Computed values

| formula | space group | case | theory | remark | result | experiment |
|---|---|---|---|---|---|---|
| Ba1 O2 Se1 Zr1 | P4/mmm, No. 123 | at 2.5 GPa | HSE06@PBE | - | calculated direct gap E_g,dir 3.272 eV | - |
| Ba2 O6 Pb1 Sn1 | P4/mmm, No. 123 | P4/mmm order with 67% unlike pairs | DFT-PBEsol | doubtful: it includes the strain energy of another functional's geometry | relative energy vs. Fm-3m ordering 3.607 meV per atom | - |
| In1 N3 Sc2 | P-3m1, No. 164 | -1.2% biaxial strain in the (0001) plane | PET-MAD-S 1.6 (machine-learned potential) | - | V/N 11 Å³/atom | - |
| L12 Pt3In | - | - | DFT-PBE | - | mean carrier speed at the Fermi energy 4.027 10⁵ m/s | - |
| ZrNi3 | Pm-3m | - | DFT-PBEsol | - | mass density 8.790 g/cm^3; average nearest-neighbor distance ⟨d_NN⟩ 2.614 Å; unit cell dimension a 3.696 Å; mean distance d_avg of the 12 nearest atoms from the Zr site 2.614 Å | ZrNi3 (P63/mmc): density = 8.3 g/cm³ |
| C2 Si1 Ti1 | P3m1, No. 156 | - | MACE-MPA-0 (machine-learned potential) | - | C44 51.50 GPa; isotropic Poisson ratio (VRH) 0.317; longitudinal acoustic velocity (polycrystalline average) 8.876 km/s; aggregate shear-wave velocity V_S 4.591 km/s; Debye temperature derived from elastic moduli 669.4 K | - |
| RhCo | R-3m | - | MACE-MPA-0 (machine-learned potential) | - | V/N 13 Å³/atom | - |
| O5 W1 Zr1 | Amm2, No. 38 | - | DFT-PBE | - | mass density 5.780 g/cm^3; average nearest-neighbor distance ⟨d_NN⟩ 1.920 Å; unit cell dimension a 3.860 Å; cell parameter along the b axis 3.863 Å; c-axis lattice parameter 13.68 Å; mean distance d_avg of the 5 nearest atoms from the Zr site 2.066 Å | - |